PBEsol on HSE06 geometries run on α-quartz SiO2 (P3221), As on Si's site next to a vacancy of O, charge 0, spin 1/2, about C1 symmetry, nucleus: O with 1 Si at 1.62 Å and 1 As at 1.78 Å, 3.91 Å from the atom with the most spin finished: isotropic hyperfine interaction with the oxygen-17 nucleus = -16.6 MHz, ¹⁷O anisotropic HFCC A_aniso (A∥ = A_iso + 2A_aniso) = -3.17 MHz, ¹⁷O quadrupole coupling constant = -6.54 MHz, atomic spin population (Voronoi partitioning) = 0.016 electrons
DD-PBE0 on HSE06 geometries run on alpha-aluminum oxide (No. 167), Va_Al defect, charge +1, spin 1, about C1 symmetry, nucleus: O with 4 Al at 1.86 to 2.07 Å, 2.28 Å from the atom with the most spin (remark: the state is in doubt) finished: isotropic hyperfine interaction with the oxygen-17 nucleus = -19.4 MHz, ¹⁷O anisotropic HFCC A_aniso (A∥ = A_iso + 2A_aniso) = -11.9 MHz, ¹⁷O quadrupole coupling constant = 3.37 MHz, atomic spin population (Voronoi partitioning) = 0.135 electrons